- Be2TeSe (I-42d), compare: mixture: LDA V0 (LDA) 18.80 Å³ per atom, LDA formation energy -0.566 eV per atom